compound & space group & system & functional & remark & result & lab value \\
\hline
substrate-free ZrO₂ film 5 cation layers thick, cut parallel to the (001) plane of the monoclinic P21/c crystal & - & before adsorption & r2SCAN on r2SCAN+rVV10 geometries & not checked against measurements & γ_surf (mean of both faces) 1.6 J/m2; energy above the bulk monoclinic (P21/c) polymorph 526.9 meV per cation; absolute difference in E_vac between the top and bottom surfaces 0.02 eV & - \\
Ir & Fm-3m & (243) surface, unreconstructed, vicinal to (111) & LDA on rescaled PBEsol geometries & not checked against measurements & γ_surf 3.3 J/m2 & - \\
molybdenum (Mo) & Im3̄m & (701) face, vicinal to (100), no surface reconstruction & RPBE on rescaled PBEsol geometries & not checked against measurements & γ_surf 3.0 J/m2 & Mo (bcc, Im-3m): mean surface energy 2.2 J/m² \\
isolated slab with 8 metal-atom layers built from bulk P42/nmc HfO₂ in the (112) orientation & - & atomic oxygen chemisorbed as peroxide, 1 per side in each 36 Å² surface cell, axes of the 3.6 × 3.6 × 5.2 Å cell & PBEsol on r2SCAN+rVV10 geometries & not checked against measurements & γ_surf (mean of both faces, relative to the crystal and free O2 at 0 K) 1.4 J/m2; energy with respect to the bulk monoclinic (P21/c) phase and isolated O₂ at 0 K 530.7 meV per cation; relative energy of the parent bulk polymorph, referenced to bulk monoclinic P21/c 134.8 meV per cation; energy change on O₂ uptake by the bare film to form peroxide, per oxygen atom added (negative if favored) -0.700 eV; absolute difference in E_vac between the top and bottom surfaces 1.00 eV & - \\
unsupported 8-cation-layer (011) slab cleaved from ferroelectric o-Hf₀.₅Zr₀.₅O₂ (Pca21) & - & polar direction c, Hf/Zr/Hf/Zr plane sequence, per 37 Å² cell the positive face gains 1 Cl⁻ and the negative face an equal number of H⁺ & HSE06 on r2SCAN+rVV10 geometries & not checked against measurements & γ_surf (mean of both faces, relative to the crystal and free HCl at 0 K) 1.0 J/m2; energy with respect to the bulk monoclinic (P21/c) phase and isolated HCl at 0 K 356.5 meV per cation; relative energy of the parent bulk polymorph, referenced to bulk monoclinic P21/c 66.5 meV per cation & - \\
pentamolybdenum trisilicide (Mo₅Si₃) & I4/mcm & (110) face, outer planes as cut: Mo2/Si/Mo2/Si2 at depths of 0.0/0.9/1.0/2.1 Å, axes: 9.7 × 9.7 × 4.9 Å & rev-vdW-DF2 & not checked against measurements & γ_surf (at mid-range chemical potentials) 3.3 J/m2; γ_surf (Si-poor limit) 3.3 J/m2; γ_surf (Si-rich limit) 3.4 J/m2 & - \\
self-supporting (001)-cut sheet of tetragonal anatase (I41/amd) TiO₂ made up of 6 layers of cations & - & 2×2 slab, coverage of 1 NH₃ per 57 Å² on each face & r2SCAN on r2SCAN+rVV10 geometries & not checked against measurements & γ_surf (mean of both faces, relative to the crystal and free NH3 at 0 K) 0.9 J/m2; E_ads per NH₃ on the clean slab (negative if exothermic) -1.079 eV & - \\
Rh₂Si & Pnma & (101) face, outer planes as cut: Rh/Si/Si/Rh at depths of 0.0/0.2/1.3/1.5 Å, axes: 5.5 × 3.9 × 7.4 Å & rev-vdW-DF2 & not checked against measurements & γ_surf (at mid-range chemical potentials) 2.5 J/m2; γ_surf (Si-poor limit) 2.6 J/m2; γ_surf (Si-rich limit) 2.4 J/m2 & - \\
β-Ga₂O₃ film (C2/m phase, (100) orientation, free-standing, 6 cation layers) & - & indexed on a 12.2 × 3.0 × 5.8 Å cell, 2×1 cell, with 1 × (O replaced by 2 Cl) on each face per 35 Å² cell & PBEsol on r2SCAN+rVV10 geometries & not checked against measurements & γ_surf (mean of both faces, relative to the crystal and free HCl and H2O at 0 K) 0.4 J/m2; energy relative to the bulk β (C2/m) phase and free HCl and H2O at 0 K 70.8 meV per cation; ΔE_rxn per O exchanged for 2 Cl (clean-slab reference, HCl consumed, H₂O formed, negative if favored) -0.452 eV; absolute difference in E_vac between the top and bottom surfaces 0.00 eV & - \\
dinickel silicide (Ni₂Si) & Pnma & (001) face, outer planes as cut: Ni/Si/Ni/Ni at depths of 0.0/0.6/1.0/1.9 Å, axes: 5.0 × 3.7 × 7.0 Å & rev-vdW-DF2 & not checked against measurements & γ_surf 2.2 J/m2 & - \\
palladium silicide (Pd₂Si) & P6̄2m & (101̄1) face, outer planes as cut: Pd/Pd/Pd/Si at depths of 0.0/0.3/0.8/1.0 Å & RPBE//rev-vdW-DF2 & not checked against measurements & γ_surf (at mid-range chemical potentials) 1.2 J/m2 & - \\
unsupported (100) nanosheet of 8 cation layers taken from cubic rock-salt MgO (Fm-3m) & - & 2×2 slab, coverage of 4 H₂O per 35 Å² on each face & one-shot HSE06 on r2SCAN+rVV10 orbitals and geometries & the same calculation in r2SCAN+rVV10 missed its lab check & γ_surf (mean of both faces, relative to the crystal and free H2O at 0 K) -0.3 J/m2; E_ads per H₂O on the clean slab (negative if exothermic) -0.686 eV & - \\
niobium disilicide (NbSi₂) & P6₄22 & (101̄0) face, outer planes as cut: Nb/Si2/Si/Nb2 at depths of 0.0/0.7/1.3/2.1 Å & rev-vdW-DF2 & not checked against measurements & γ_surf (at mid-range chemical potentials) 2.7 J/m2; γ_surf (Si-poor limit) 2.6 J/m2; γ_surf (Si-rich limit) 2.8 J/m2 & - \\
vanadium disilicide (VSi₂) & P6₂22 & (101̄3) face, outer planes as cut: Si2/Si/V2/Si at depths of 0.0/0.3/0.6/1.0 Å & optB88-vdW//rev-vdW-DF2 & not checked against measurements & γ_surf (at mid-range chemical potentials) 2.2 J/m2 & - \\
a free-standing (10-10) film of 3 cation layers cut from wurtzite (P63mc) ZnO & - & bare & LDA on r2SCAN+rVV10 geometries & not checked against measurements & γ_surf (mean of both faces) 1.1 J/m2; ΔE vs. bulk WZ (P63mc) 390.7 meV per cation; absolute difference in E_vac between the top and bottom surfaces 0.01 eV & - \\
free-standing α-PbO₂-type (Pbcn) GeO₂(001) slab with 4 cation layers & - & 4.3 x 5.3 x 4.8 Å reference cell for hkl, uncovered surfaces & PBEsol on r2SCAN+rVV10 geometries & not checked against measurements; it may have no barrier to the lower form; only metastable & γ_surf (mean of both faces) 1.5 J/m2; total energy referenced to the bulk rutile structure (space group P42/mnm) 652.1 meV per cation; absolute difference in E_vac between the top and bottom surfaces 0.00 eV & - \\